| Crystal | System | Method | Remark | Result |
|---|---|---|---|---|
| otherwise H-covered 4H-SiC(000-1) | reaction H2O(g) → OH* + H* (dissociative adsorption) at two neighbouring top atoms (bare C and bare C), surface cell area 0.98 nm² | r²SCAN+rVV10 | - | Bader charge on the reacting O atom in the transition state -0.74 e; Bader charge on the reacting H atom in the transition state 0.11 e |
| α-cristobalite SiO₂(101) slab with 4.9 single Si–OH groups per square nanometer of surface | reaction O-H* + O-AlMe(OiPr)* → (O)2Al(OiPr)* + CH4 (later ligand exchange; following O-H* + AlMe2(OiPr) → O-AlMe(OiPr)* + CH4; the grafted Al is bonded to one O and one OH of the surface), 1.63 nm² surface cell | r²SCAN+rVV10 | charges from the smooth valence density | net Bader charge of the reacting O at the TS -1.54 e; net Bader charge of the reacting H at the TS 0.53 e; net Bader charge of the reacting Al at the TS 2.45 e; net Bader charge of the reacting C at the TS -0.67 e |
| hydroxylated cubic bixbyite Y₂O₃(111) with 3.1 bridging OH groups per nm² | reaction O-H* + TiCl4 → O-TiCl3* + HCl (first ligand exchange), surface cell area 1.94 nm² | r²SCAN+rVV10 | - | Bader charge on the reacting O atom in the transition state -1.10 e; Bader charge on the reacting H atom in the transition state 0.47 e; Bader charge on the reacting Ti atom in the transition state 2.14 e; Bader charge on the reacting Cl atom in the transition state -0.54 e |
| GaAs(110) with full OH coverage of the surface Ga sites and full H coverage of the surface As sites (one per site) | reaction O-H* + TiCl4 → O-TiCl3* + HCl (first ligand exchange), surface cell area 1.35 nm² | r²SCAN+rVV10 | - | Bader charge on the reacting O atom in the transition state -1.18 e; Bader charge on the reacting H atom in the transition state 0.51 e; Bader charge on the reacting Ti atom in the transition state 2.10 e; Bader charge on the reacting Cl atom in the transition state -0.59 e |
| hydroxylated α-Al₂O₃(0001) surface with 15.3 nm⁻² of bridging OH | reaction O-H* + O-Al(NMe2)2* → (O)2Al(NMe2)* + HNMe2 (later ligand exchange; following O-H* + Al(NMe2)3 → O-Al(NMe2)2* + HNMe2; the grafted Al is bonded to one O and one OH of the surface), 1.37 nm² surface cell | r²SCAN+rVV10 | charges from the smooth valence density | net Bader charge of the reacting O at the TS -1.58 e; net Bader charge of the reacting H at the TS 0.55 e; net Bader charge of the reacting Al at the TS 2.46 e; net Bader charge of the reacting N at the TS -1.41 e |